Task: estimate the PBEsol result for nitrogen incorporated interstitially at the boundary between (113) twins in the C54 phase of TiSi2 (1.4 solute atoms per nm², with a the shortest axis and c the longest) (remark: not checked against measurements).
Answer: segregation energy from the same sort of site in bulk TiSi2 (negative if bound) (most stable site) -1.97 eV